Simulation summary

r2SCAN+rVV10 predicts that the reaction Co(OH)* + Cl* + H2O(g) → Co(OH)2* + HCl(g) at a top Co atom (originally bonded to 5 Cl) on CoCl2 (10-14) surface (1.49 nm² cell) (remark: not checked against measurements; a structure isn't fully relaxed) has a ΔE of ligand uptake of 0.49 eV.

DFT (PBEsol) gives the band of the O-H stretch of weakly hydrogen-bonded OH bonded to Si (the lower in wavenumber of 2 such; 2 modes per cell) at the reacting site before the step O-H* + SiMe2(NMe2)2 → O-SiMe2(NMe2)* + HNMe2 on α-cristobalite SiO2(101) with 4.9 single silanols per nm² (1.6 nm² cell) (remark: such values missed their lab check in r2SCAN+rVV10) an intensity-weighted band centre (harmonic) of 3492 cm⁻¹.

optB88-vdW on rev-vdW-DF2 geometries predicts that an ordered monolayer of the alkyne C6H10 (R-C≡CH → RCC* + ½ H2, R = butyl) on unmodified aluminum (111) (3.63 molecules per nm², 1 per cell) (remark: not checked against measurements; a thicker slab binds a little more weakly) has a per-molecule reaction energy ΔEr (from the uncoated surface and gaseous reactant, ΔEr < 0 favorable) of -0.98 eV.

r2SCAN meta-GGA gives a Ga dangling bond (backed by three N) with added NH2 near the interface of Al2SiO5 on GaN(0001) (0.8 Å into the GaN from interface 1, the Ga face, (0001), of GaN against Al2SiO5) (remark: one site in one model; the site was built around H, so may be tight; a lower structure may be missing; its depth differs with its charge; not checked against measurements) an E_bind (>0 = bound) relative to free NH2•, charge +1 before and after of 0.47 eV.

harmonic transition-state theory on r2SCAN+rVV10//rev-vdW-DF2 gives the reaction AlBrI2* → AlBrI* + I* on Al-terminated D023-ZrAl3(110) (remark: the same calculation in rev-vdW-DF2 missed its lab check on barriers; the saddle is mainly another motion than the bond's breaking) a base-10 logarithm of the forward reaction rate constant in s⁻¹ at 200 °C of 11.9, a base-10 logarithm of the forward reaction rate constant in s⁻¹ at 300 °C of 12.0, a base-10 logarithm of the forward reaction rate constant in s⁻¹ at 400 °C of 12.0, a log10 of the site-normalized backward rate constant in s⁻¹ at unit coverages, 300 °C of 10.3 and a log10 of the reactive uptake coefficient per gas-surface collision at T = 300 °C of 0.0.

r2SCAN ΔSCF predicts that an O atom (neighbours Ga at 1.82 Å (which has 4 O), Ga at 1.86 Å (4 O), Zn at 1.96 Å (4 O); 3.9 Å from the defect) at an O vacancy with one H 2.3 Å away (charge -1; as H on metal; the missing O was bonded to 2 Ga and 1 Zn; the metals nearest to the vacant site are Zn at 1.2 Å, Ga at 1.7 Å, Ga at 2.5 Å, Ga at 3.0 Å and Ga at 3.1 Å) in amorphous Ga-Zn mixed oxide with a molar Ga-to-Zn ratio of 2:1 (remark: not checked against measurements; a learned potential made the glass; metals trap two of the electrons; without the cell's charged background, about 0.2 eV higher per unit of positive charge) has an O 1s core-level binding energy shift relative to the O average in the defect-free film of -0.40 eV.

r2SCAN+rVV10 predicts that a surface Hf atom (bonded to 6 O, and to F of the adsorbate; 1.1 Å below the adsorbate-free surface's top heavy atom) beside reacted MoF6 (split into F5MoO (with O from the slab, on Hf) and F (on Hf)) on hydroxylated monoclinic HfO2(001), with 7.6 bridging OH per nm² (coverage 0.95 per nm²) (remark: other products may be lower) has a distance from Hf to its nearest bonded O neighbour of 2.00 Å, a longest Hf–O bond length of 2.27 Å and a bond length between surface Hf and adsorbate F of 2.09 Å.

rev-vdW-DF2 predicts that Cl_ad on the Al-terminated Al3Ta(110) slab already carrying 9.3 C adatoms per nm² (1.4 nm² cell) (remark: the surface itself rearranges; the layer rearranges into a lower form than its reference; the layer has a lower arrangement that the search missed; the search may have missed a lower arrangement of the layer; may include a further rebuilding of the surface) has a shortest Cl–Al bond length between adsorbate and surface of 2.33 Å.

r2SCAN meta-GGA gives trigonal La2O3 [#164] (A-type structure, in tension along [2-1-10], other stresses relaxed) (remark: past the first instability in r2SCAN; on a coarse k-mesh that may miss the band edges) a band gap at the r2SCAN maximum stress of 3.56 eV.

PBEsol on HSE06 geometries gives F_C–Sc_Si in 4H-SiC (4H polytype, charge -1, spin 1/2, on the hexagonal site of Si and the quasi-cubic site of C, about Cs symmetry, nucleus: C with 4 Si at 1.88 to 1.94 Å, 3.46 Å from the atom with the most spin, mean of 2 alike) an A_iso(¹³C) of 35.5 MHz, a ¹³C anisotropic hyperfine parameter b (A∥ = a + 2b) of 3.04 MHz and an atomic spin population (Voronoi partitioning) of 0.043 electrons.

HISS gives Zr_i in monoclinic ZrO2 (net spin 0 μB at charge 0 and 1 μB at charge -1, in a metastable form at charge 0) (remark: a lower electronic state was found; one vibration describes it poorly; from an extrapolated curve; such values missed their lab check) a Huang–Rhys factor in charge state -1, starting from the geometry of charge state 0 of 29.

binary-encounter-Bethe (BEB) theory on Hartree-Fock orbitals with an ωB97M-V threshold gives gaseous WF2(OH) (name: difluoro(hydroxo)tungsten) (remark: not checked against measurements; a ground state's spin is unsure) an electron-impact ionisation rate coefficient for Maxwellian electrons at kT = 2 eV of 1.7e-16 m³/s, an electron-impact ionisation rate coefficient for Maxwellian electrons at kT = 3 eV of 1.2e-15 m³/s and an electron-impact ionisation rate coefficient for Maxwellian electrons at kT = 5 eV of 8e-15 m³/s.